Zn2Hg2STe3 (P3m1); hybrid DFT (HSE06); electron effective mass: 0.06 electron masses
monoclinic C7H10O5 (No. 4); PET-OMAD-S+D3(BJ) (machine-learned potential); lowest optical phonon at the zone centre (negative if imaginary): 45.18 cm⁻¹
trigonal Sn6Ge5Si (No. 156); DFT (LDA); density of states within about 0.4 eV of the Fermi level: 0.177 states/eV per atom
trigonal Zn3MgSe4 (No. 156), with the lattice vectors of MgZn3S4; DFT (PBEsol); hole mass (harmonic mean over directions): 0.341 m_e
triclinic C9H6AuClN3PS3 (No. 2), external pressure of 2 GPa; rVV10; hole mass (harmonic mean over directions): 1.598 m_e
rhombohedral CuPt2NiSc4 (No. 166); PET-OMat-S (machine-learned potential); lowest optical phonon at the zone centre (negative if imaginary): 55.26 cm⁻¹
orthorhombic Cd3SeTe2 (No. 21); DFT (LDA); formation energy: -0.3 eV per atom
Ge2S3Te, nanosheet, in-plane strain: -0.8%, biaxial; PET-OMAD-S (machine-learned potential); energy relative to the unstrained cell: 1.460 meV/atom; mean in-plane stress, positive in tension: -0.860 N/m
C16H11BrO (P21/c), at 1.5 GPa; HSE06+D3; theoretical band gap: 2.6 eV
hexagonal TmCsS2 (No. 194); PBEsol+D3(BJ)+U; density of states within about 0.2 eV of the Fermi level: 1.413 states/eV per atom; spin polarisation near the Fermi level: -68.22 %; largest spin moment on one atom: 1.619 μB
tetragonal CdPb6Se7 (No. 139); SOGGA (remark: doubtful: it includes the strain energy of another functional's geometry); formation energy: -0.5 eV per atom
monoclinic Li2Ge2S3 (No. 12), with the lattice vectors of Li2Ge2Se3; hybrid DFT (HSE06); theoretical smallest direct gap: 1.631 eV; median energy of the optical transitions: 4.485 eV
orthorhombic Ag2TlCsBr4 (No. 23); SOGGA; formation energy: -0.8 eV per atom
monoclinic C28H32ZnO9 (No. 5), with the lattice vectors of C28H32CdO9; HSE06+D3; mean distance to the nearest neighbour: 1.142 Å; mean distance from the Zn site to its 12 nearest neighbours: 2.417 Å
tetragonal AuPt4Hf5 (No. 123), with the lattice vectors of Ti5Pt4Au; DFT (r2SCAN); mean distance to the nearest neighbour: 2.781 Å; mean distance from the Hf site to its 12 nearest neighbours: 2.801 Å
orthorhombic Al6RuRh5 (No. 65); hybrid DFT (HSE06); formation energy: -1.3 eV per atom